Li2TeI6 in R-3 by DFT-LDA → me* 1.06 m₀
SrSn₅Te₆ in C2/m, #12 by HSE06 hybrid DFT → me* 0.14 m₀
GeI₂ in P6₃mc, #186 by HSE06 hybrid DFT → me* 0.30 m₀
Hf4S7Se in Cm, sheet, 1 layer by r2SCAN+rVV10 (remark: doubtful) → me* 0.45 m₀
BaTa₂Se₆ in C2/m, #12 by optB88-vdW (remark: doubtful) → me* 0.77 m₀
Y4Ag4TeSe7 in P3m1 by DFT (PBEsol) → me* 0.34 m₀
Zr₂Ni₂GaSb in I4̄2d, #122 by DFT (PBEsol) (remark: doubtful) → me* 0.60 m₀
ScAlAs₂S₈ in P4̄, #81 by WC → me* 0.75 m₀